Calculated properties

Al2O3/In0.5Ga0.5As(001) stack (As-terminated substrate), Ga atom (bonded to 4 As at 2.48 to 2.50 Å; 8.4 Å into the In0.5Ga0.5As from the interface) in a stack by PBEsol ΔSCF on HSE06 geometries (remark: atoms' shifts narrowly missed their lab check; one small model of the interface; the alloy is an ordered stand-in) -> Ga 2p chemical shift from the average binding energy in the bulk-like region of the In0.5Ga0.5As 0.01 eV, ΔE_B(Ga 2p, initial state) relative to the In0.5Ga0.5As interior mean 0.01 eV, final-state screening component of the Ga 2p XPS shift from the mean line in the bulk-like region of the In0.5Ga0.5As 0.00 eV
Σ59 (553)[1-10] symmetric tilt grain boundary in CsCl-type NiAl by r²SCAN (remark: not checked against measurements) -> work of separation, W_sep 3.21 J m-2
the gas-phase dissociative ionization e⁻ + BiF2 → BiF + F⁺ + 2 e⁻ by r2SCAN-D4//ωB97X-D3(BJ) (remark: not checked against measurements) -> thermodynamic threshold (T = 0 K) 21.37 eV
hydroxylated monoclinic-phase HfO2 (-111), OH site density 2.3 per nm² terminal plus 2.3 per nm² bridging, reaction (O)2Hf(NMe2)2* + H2O → (O)2Hf(NMe2)(OH)* + HNMe2 (co-reactant's ligand exchange; following O-H* + Hf(NMe2)4 → O-Hf(NMe2)3* + HNMe2 and then O-H* + O-Hf(NMe2)3* → (O)2Hf(NMe2)2* + HNMe2; the grafted Hf is bonded to four O of the surface), surface supercell of 1.31 nm² by rev-vdW-DF2//r2SCAN+rVV10 (remark: r2SCAN+rVV10 missed its lab check on barriers; the barrier may be largely the molecule's release from another site) -> activation barrier relative to the adsorbed state 0.73 eV, E_TS − E(separated reactants) -0.58 eV, backward barrier from the adsorbed products 0.98 eV, effective energy barrier including the desorption step (largest climb from any state to any later state) 1.10 eV
m-Hf0.5Zr0.5O2 (-101) slab in vacuum (P21/c, 6 cation layers), alternating Hf/Zr atomic layers, clean surfaces by r2SCAN+rVV10 (remark: not checked against measurements) -> absolute in-plane polar displacement of the cations with respect to the anions at mid-film 0.067 Å, absolute out-of-plane polar displacement of the cations with respect to the anions at mid-film 0.000 Å
alpha-quartz SiO2 [P3221], Al on Si's site next to As on Si's site, charge 0 by r²SCAN -> QTAIM charge of a single O atom 0.7 Å away from the defect centre -1.25 e, partial charge q from Bader analysis of one O atom 2.3 Å away from the defect center, the lower in signed value of 2 types there -1.61 e, Bader charge on a single O atom at 2.3 Å from the defect centre, the higher of 2 distinct values there -1.34 e, partial charge q from Bader analysis of one O atom 2.7 Å away from the defect center, the lower in signed value of 2 types there -1.61 e, Bader charge on a single O atom at 2.7 Å from the defect centre, the higher of 2 distinct values there -1.34 e, QTAIM charge of a single O atom 2.8 Å away from the defect centre -1.61 e
amorphous In-Ga-Zn oxide (In:Ga:Zn = 1:2:1), O atom (bonded to 1 In and 2 Ga; 3.25 Å from the defect) (the lower in shift of 2 such) at an O vacancy (charge +2; the missing O was bonded to 2 In and 1 Ga; nearest metals Ga at 2.0 Å, In at 2.0 Å, In at 2.9 Å, In at 3.4 Å and Ga at 3.5 Å) by r²SCAN (remark: not checked against measurements; a learned potential made the glass; includes a lasting rearrangement of the glass; without the cell's charged background, about 0.2 eV higher per unit of positive charge; with the core hole its sign may differ) -> initial-state ΔBE(O 1s) vs. the O mean in the defect-free film 0.20 eV, O 1s BE shift (initial state only, same atom, defective minus pristine) 0.09 eV
P21/c Hf0.5Zr0.5O2 with 3.12% of the cations replaced by Ca, charge-balanced by O vacancies at 1.56% site concentration, -1% biaxial strain relative to the polar phase's (001) plane, lowest-energy orientation for this phase, one Zr16Hf15CaO63 SQS cell by r²SCAN (remark: not checked against measurements) -> film energy relative to the polar orthorhombic phase (Pca2_1) film -37.4 meV per formula unit
amorphous Si3N4 with 4.3 NH2 and 4.3 NH per nm², reaction C3H7Cl2Si* + H2 → C3H8Cl2Si + H* at a full inhibitor layer of trichloro(propyl)silane (bound by Si(nPr)Cl3 + H* → SiC3H7Cl2* + HCl; 2.6 per nm²), 1.16 nm² cell by rev-vdW-DF2//r2SCAN+rVV10 (remark: r2SCAN+rVV10 missed its lab check on layers' densities and losses; a higher saddle may lie on the way; its edge-sharing tetrahedra may be unusually reactive; one patch of a glass that a learned potential made; the slab has a lower form) -> activation energy from the adsorbed state 1.99 eV, energy of the transition state with respect to the separated reactants 1.94 eV
gaseous Hf(SiH3)Cl3, name: trichloro(silyl)hafnium by r2SCAN-D4//ωB97X-D3(BJ) (remark: not checked against measurements) -> vertical IP 9.51 eV, adiabatic IE 8.82 eV, vertical EA 1.00 eV, electron affinity (adiabatic) 1.34 eV, anion vertical detachment energy 2.01 eV
free-standing ZrO2 slab (parent phase: polar orthorhombic Pca21, orientation: (100), cation layers: 6), polar axis ∥ c, 1 (3 O → 2 N)/26 Å² per face by HSE06 on r2SCAN+rVV10 geometries (remark: this method missed its lab check; the k-mesh can miss a band edge) -> bulk-based ionization potential (IP) of the surface with higher E_vac 8.30 eV, ionization energy from the bulk VBM at the surface with the lower vacuum level 8.25 eV
hexafluoroacetylacetone (enol) adsorbed on Ru(0001), with a quarter layer of O in hcp hollows (2×2), coverage 0.99 × 10¹⁴ cm⁻², molecular state by r2SCAN+rVV10 (remark: not checked against measurements) -> energy of adsorption, negative when adsorption is favorable -1.50 eV
a-GaZnO (Ga:Zn = 1:1), Ga atom (neighbours O at 1.83, 1.83 and 1.86 Å; nearest metal Ga at 2.83 Å; 4.89 Å from the defect) with the most spin in its sphere at an O vacancy holding one H (charge 0; as H on metal; the missing O was bonded to 2 Ga and 1 Zn; nearest metals Zn at 1.9 Å, Ga at 1.9 Å, Ga at 2.3 Å, Zn at 3.3 Å and Ga at 3.3 Å) by HSE06 on r2SCAN geometries (remark: a learned potential made the glass; this form is never the stable one in HSE06) -> s-orbital spin population in the atom's PAW sphere 0.056 electrons, p contribution to the atom's net spin in its projector augmented-wave (PAW) sphere 0.096 electrons, d-orbital spin population in the atom's PAW sphere 0.014 electrons
solid Nb(C2H6Se)Cl5 (C2H6Se has SMILES C[Se]C), molecular crystal, space group Cmc21, 2 formula units per primitive cell by rev-vdW-DF2 -> density ρ 2.442 g/cm3, lattice constant along the shortest cell axis 8.063 Å, second-shortest cell length 10.783 Å, maximum cell length 11.862 Å, lowest Γ-point optical phonon wavenumber 10 cm-1
the aqueous cleavage of the Al-O bond of [Al(OH)3-OSi(OH)3]⁻ (a cluster model of a silicate of Al) by H3PO4, 3 further explicit waters, etchant at 1 mol/L, a path on which the metal first binds the new group by LC-ωPBE-D3(BJ)/SMD//B3LYP-D4 (remark: this method missed its lab check; includes the metal's uptake of water; the metal may hold too few waters; forms with a further bridge, which can be much lower, were left out) -> relative Gibbs energy of the pre-reactive complex (25 °C, separated reactants as zero) -10.8 kJ mol⁻¹, ΔG_TS1 relative to the sum of the isolated reactants (Al–O bond making, T = 25 °C) 9.2 kJ mol⁻¹, ΔG of the first intermediate (bond unbroken, new non-aqua ligand on the metal) vs. separated reactants at 25 °C -46.0 kJ mol⁻¹, Gibbs free energy of TS2 (2 H transfers) relative to the separated reactants at 25 °C -3.0 kJ mol⁻¹, G_rel of intermediate 2 after coordination of a new non-water ligand to the metal and before bond cleavage (25 °C, reference: separated reactants) -10.9 kJ mol⁻¹, TS3 free energy vs. free reactants (Al-O bond rupture, 25 °C) -1.3 kJ mol⁻¹
zinc-blende GaP [F-43m], Ta on Ga's site, neutral, 2 unpaired electrons, 1e20 defects/cm³ by r2SCAN + T-matrix and Boltzmann transport (remark: this method missed its lab check; leaves out scattering by the defect's spin or reorientation) -> κ_L reduction at 300 K 65 %, defect contribution to the thermal resistivity at 300 K 18 m K/kW
single W atom on freestanding 1H-WSe2 monolayer with an Se divacancy formed by removing the top and bottom Se atoms of one column, adsorbed state, 79-atom supercell of the sheet by HSE06+rVV10 on r2SCAN+rVV10 geometries -> highest occupied molecular orbital (HOMO) energy with respect to the vacuum on the atom's side of the sheet -4.99 eV, E_LUMO vs. vacuum level on the side with the atom -3.81 eV
MoO(H2O)(NH2)* → MoO(NH2)* + H2O* on the Mo/N-terminated β-Mo2N(001) surface by harmonic transition-state theory on rev-vdW-DF2 (remark: this method missed its lab check on barriers; the saddle is mainly another motion than the bond's breaking) -> log10 of the forward rate constant in s⁻¹ at 200 °C 9.8, log10 of the forward rate constant in s⁻¹ at 300 °C 10.4, log10 of the forward rate constant in s⁻¹ at 400 °C 10.8, log10 k_b (s⁻¹ per site, unit coverages) at 300 °C 9.3
cubic Rh [Fm-3m], N interstitial at the (111) intrinsic stacking fault by RPBE on r2SCAN geometries (remark: not checked against measurements) -> segregation energy at the lowest-energy site in the fault (negative = bound) 0.104 eV, E_seg at the most stable site near the fault, negative for binding 0.001 eV
tetragonal MoSi2 [I4/mmm], freestanding [110]-oriented nanowire, 0.58 nm in diameter,, 9-atom Mo3Si6 repeat unit by RPBE on rescaled r2SCAN geometries (remark: this method missed its lab check on elements' work functions; partly reconstructed from the ideal cut; counted from a Fermi level inside its gap) -> workfunction ϕ 4.59 eV
Al(CH3CH(CH2)CH3)2Cp adsorbed on Al-terminated Al3Ti(110) by RPBE//rev-vdW-DF2 (remark: the same calculation in rev-vdW-DF2 missed its lab check) -> ΔE_f (reference: Al(CH3CH(CH2)CH3)2Cp gas) 0.34 eV, E_form (ref. Al(s), CH4(g), H2(g)) 13.19 eV
α-Al2O3, W interstitial, charge +1, spin 1/2, about Ci symmetry, nucleus: Al with 6 O at 1.83 to 1.98 Å, 3.68 Å from the atom with the most spin, mean of 2 alike by HSE06 (remark: the isotropic part lacks core polarization) -> smallest-magnitude principal component of A(²⁷Al) 9.43 MHz, ²⁷Al principal hyperfine constant A_ii (middle in magnitude) 9.50 MHz, largest-magnitude principal component of A(²⁷Al) 12.0 MHz
conversion of Sc(OH)2(NHSc(OH)2(H2O))(H2O) into Sc(OH)2(NH2)(H2O) and ScCl(OH)2(H2O) by reaction with HCl in water, 1 mol dm⁻³ in pure water, undissociated forms, no explicit solvent by LC-ωPBE-D3(BJ)/SMD//B3LYP-D4 (remark: checked against only a few measurements) -> Gibbs free energy of reaction at 25 °C -114.2 kJ mol⁻¹
acetylacetone (enol) adsorbed on bare TiN(100), coverage 0.86 per nm², intact by r2SCAN+rVV10 -> closest bonding distance of adsorbate C to surface Ti 2.27 Å, closest bonding distance of adsorbate O to surface Ti 2.00 Å, largest change in C-O bond length on adsorption 0.183 Å, largest Δd(C-C) on adsorption 0.100 Å, largest change in O-H bond length on adsorption -0.047 Å
low-density amorphous InGaZnO4 (5.24 g/cm³), In atom (bonded to 5 O; 2.72 Å from the defect) at an O vacancy holding two H (charge +2; as one H on metal and a hydroxyl; the missing O was bonded to 2 In and 2 Zn; nearest metals Zn at 1.9 Å, Zn at 2.0 Å, In at 2.3 Å, In at 2.7 Å and Ga at 3.5 Å) by LAK on r2SCAN geometries (remark: such values missed their lab check, which had only other elements; a learned potential made the glass) -> C_Q (e²qQ/h) of ¹¹⁵In 249 MHz
interstitial O in amorphous In-Ga oxide (In:Ga = 2:1), charge -1, with O bonded to In at 2.10 Å, In at 2.19 Å, Ga at 2.23 Å, In at 2.46 Å by r²SCAN (remark: a learned potential made the glass) -> Bader effective charge of that O -1.04 e
adsorption system AlH(N(CH3)3) on tungsten (110) by RPBE//rev-vdW-DF2 (remark: the same calculation in rev-vdW-DF2 missed its lab check) -> formation energy referenced to solid Al and gas-phase CH4, NH3 and H2 1.33 eV
cubic AuAl2 [Fm-3m], Au excess of 0.2 at.% by PBEsol + transition-state theory with r2SCAN vibrations (remark: the same calculation in r2SCAN missed its lab check on diffusion in compounds; a lower path may exist) -> local Arrhenius slope at 300 °C, as an activation energy, of the net-transport (not tracer) diffusivity of Al 2.14 eV, log10 of the mass-transport (non-tracer) diffusion coefficient of Al in cm²/s at 100 °C -30.3, log10 of the mass-transport (non-tracer) diffusion coefficient of Al in cm²/s at 300 °C -20.3, log10 of the mass-transport (non-tracer) diffusion coefficient of Al in cm²/s at 400 °C -17.5
gas-phase dissociative ionization e⁻ + CoCp(C2H4) → Co(C2H4) + Cp⁺ + 2 e⁻ by PBE0-D3(BJ)//ωB97X-D3(BJ) (remark: not checked against measurements; a ground state's spin is unsure) -> thermodynamic threshold (T = 0 K) 12.19 eV
Er-doped, O-deficient tetragonal ZrO2 (P42/nmc) with Er on 6.25% of cation sites and compensating vacancies on 1.56% of O sites, 0% biaxial strain relative to the polar phase's (001) plane, lowest-energy orientation for this phase, one Zr30Er2O63 SQS cell by r²SCAN (remark: not checked against measurements; 4f levels left out) -> computed band gap (counting any defect levels) 4.51 eV
CuCl + Si2H6 → Cu(SiH3) + SiH3Cl (silylation, gas phase) by PBE0-D3(BJ)//ωB97X-D3(BJ) (remark: not checked against measurements) -> heat of reaction ΔH at 298 K -24.9 kJ mol⁻¹
clean Si(001)-2×1, reaction AsH3(g) → AsH2* + H* (dissociative adsorption; AsH2 goes to the Si atom and H to the P atom) at the two atoms of one dimer (bare Si and bare P), 2.36 nm² cell by RPBE//r2SCAN+rVV10 (remark: r2SCAN+rVV10 missed its lab check on barriers) -> E_TS − E(separated reactants) 0.48 eV, activation energy of the reverse reaction 1.60 eV